Simulation summary

| crystal | space group | system | theory | remark | substitution energy [eV] |
|---|---|---|---|---|---|
| 1T-SiTe$_2$ | - | substitutional Mn impurity at the Si site ($\mathrm{Mn_{Si}}$), on 1 of 9 sublattice sites | rev-vdW-DF2 | doubtful: it includes the strain energy of another functional's geometry | -0.81 |
| titanium cobalt silicide TiCoSi$_4$ | R$\bar{3}$m | substitutional Ni impurity at the Si site ($\mathrm{Ni_{Si}}$) (6-fold site), on 1 of 16 sublattice sites | PET-OMat-S (machine-learned potential) | - | 0.35 |
| Al$_8$C$_3$N$_4$ | R$\bar{3}$m | substitutional Fe impurity at the Al site ($\mathrm{Fe_{Al}}$) (next to 1 C and 3 N), on 1 of 24 sublattice sites | hybrid DFT (HSE06) | - | 2.39 |
| Au-Cu-Zn compound AuCu$_3$Zn$_4$ | P4/mmm | substitutional In impurity at the Zn site ($\mathrm{In_{Zn}}$), on 1 of 16 sublattice sites | WC | doubtful: it includes the strain energy of another functional's geometry | 0.68 |
| Nb2WCN2 | P-6m2 | fluorine-on-nitrogen substitution, 1 in 8 | DFT (r2SCAN) | - | 1.74 |
| Mo2RuSe4 | P-1 | S substituting for Se (site 4 of 4), 1 in 16 | PET-MAD-S 1.6 (machine-learned potential) | - | -0.38 |
| RhPt3 | I4/mmm | Fe substituting for Rh, 1 in 8 | DFT (r2SCAN) | doubtful | -1.36 |
| CrB-type NbB | Cmcm | substitutional Mg impurity at the Nb site ($\mathrm{Mg_{Nb}}$), on 1 of 14 sublattice sites | MACE-MPA-0 (machine-learned potential) | - | 2.37 |